amorphous phase of In-Ga-Zn-O with 1:3:2 cation stoichiometry, O atom (neighbours Ga at 1.89 Å (which has 4 O), Zn at 1.97 Å (4 O), Ga at 2.01 Å (5 O), In at 2.23 Å (5 O); 3.13 Å from the defect) at an O vacancy (charge +2; the missing O was bonded to 2 In and 1 Zn; nearest metals In at 2.2 Å, In at 2.5 Å, Zn at 2.7 Å, Ga at 3.4 Å and Ga at 3.5 Å); LAK with a full core hole on r²SCAN geometries (remark: such values missed their lab check; a learned potential made the glass; includes a lasting rearrangement of the glass); O K-edge NEXAFS onset shift referenced to the same atom without the defect -0.41 eV; centre-of-gravity shift of the O K-edge absorption spectrum with respect to the same atom in the defect-free cell -0.37 eV